DFT results

Ba6Te5Se (C2/m, No. 12)
functional: r2SCAN + spin-orbit coupling
electrical conductivity per relaxation time σ/τ of the undoped material in its most conductive direction at 900 K: 0.00020 ×10¹⁸ per Ω m s
second-largest principal value of intrinsic σ/τ at 900 K: 0.00020 ×10¹⁸ per Ω m s
σ/τ (no doping, third principal direction, T = 900 K): 0.00019 ×10¹⁸ per Ω m s

ZnSiP (Cm, No. 8), at 600 K
functional: r2SCAN+rVV10
phonon frequency below which 50% of the heat is carried: 122 cm-1
phonon frequency below which 90% of the heat is carried: 217 cm-1

Cu2HgSnS4 (I-42m, No. 121)
functional: DFT-r2SCAN
phonon free energy at 50 K: 32 meV/atom
phonon free energy at 100 K: 27 meV/atom
phonon free energy at 200 K: 5 meV/atom
phonon free energy at 298 K: -27 meV/atom
phonon free energy at 600 K: -167 meV/atom
phonon free energy at 1000 K: -412 meV/atom

MgGa2GeN4 (I-42m, No. 121), at 600 K
functional: DFT-r2SCAN
lattice contribution to the thermal conductivity parallel to a: 38 W/m·K
lattice contribution to the b-axis thermal conductivity: 38 W/m·K
κ_L,c: 38 W/m·K

keutschite (AgCu2AsS4)
functional: DFT-r2SCAN
heat capacity per unit mass at constant volume and 298 K: 0.418 J/g·K

Li6WN4 (P42/nmc), at 300 K
functional: DFT-r2SCAN
lattice contribution to the thermal conductivity parallel to a: 9.3 W/m·K
lattice contribution to the b-axis thermal conductivity: 9.3 W/m·K
κ_L,c: 9.2 W/m·K

BaSb2B2O7 (R32, No. 155)
functional: DFT-r2SCAN
remark: without LO-TO splitting
maximum zone-center phonon frequency (no LO-TO splitting): 1009 cm-1

RbCu2VS4 (Ama2, No. 40)
functional: DFT-r2SCAN
remark: without LO-TO splitting
maximum zone-center phonon frequency (no LO-TO splitting): 484 cm-1

MgZr3N4 (I4/mmm, No. 139)
functional: DFT-r2SCAN
magnesium phonon band centre: 298 cm-1
zirconium phonon band centre: 204 cm-1
nitrogen phonon band centre: 484 cm-1

MgAl2Si2 (P-3m1, No. 164)
functional: DFT-r2SCAN
dω_max/dP: 5.6 cm-1/GPa
mode Grüneisen parameter γ(ω_max): 0.98
minimum mode Grüneisen parameter γ_min (ω ≥ 50 cm-1): 0.88
B: 68 GPa

CuInSiTe4 (I-4, No. 82)
functional: r2SCAN + spin-orbit coupling
remark: The undoped crystal's own electrons and holes change the coefficient by 10 μV/K or more up to 10¹⁸ per cm³ at 900 K, and the second set's often at heavier doping and lower temperature too. Those values hang on the gap, and on giving electrons and holes the same relaxation time. r2SCAN usually makes a gap too narrow. HSE06 gives these bands a gap of 1.51 eV
relaxation-time-normalized electrical conductivity of the undoped crystal at 600 K: 0.00016 ×10¹⁸ per Ω m s
relaxation-time-normalized electrical conductivity of the undoped crystal at 900 K: 0.011 ×10¹⁸ per Ω m s

PrOI (P4/nmm, No. 129)
functional: r2SCAN+rVV10
Pr–O nearest-neighbor distance: 2.37 Å
Pr–I nearest-neighbor distance: 3.46 Å